Computed values

| Formula | Space group | Method | Density ρ [g/cm^3] | Average nearest-neighbor distance ⟨d_NN⟩ [Å] | Length of lattice vector a [Å] | Unit-cell parameter c [Å] | V-site bond length averaged over the 6 nearest neighbours [Å] |
|---|---|---|---|---|---|---|---|
| V2SSeTe2 | P3m1 | PBE+D3(BJ) | 6.338 | 2.541 | 3.331 | 12.76 | 2.553 |